r²SCAN predicts that trigonal NaO6TeV (P-31c) has a magnitude of the O quadrupole coupling constant of 4.94 MHz and a highest pure quadrupole resonance frequency of oxygen of 1.45 MHz.